First-principles data

cubic Li₃RhHg₄ (space group Im3̄m, cubic); r2SCAN meta-GGA; mass density: 11.33 g/cc; ΔE vs. competing phases: 7 meV/atom; cohesive energy E_c: 1.79 eV per atom; DOS at E_F: 0.46 per eV per atom
rhombohedral Ca₃CoGaO₆ (space group R3̄c, rhombohedral); r2SCAN meta-GGA; mass density: 4.67 g/cc; cohesive energy E_c: 5.37 eV per atom